1. the gas-phase reaction CHCCHCCO → CHCCCCO + H: a collision-limit estimate on PBE0-D3(BJ) with Lindemann falloff (remark: not checked against measurements) log10 of an upper bound on the rate constant in s⁻¹ (300 °C, in 100 Pa of N2) -12.6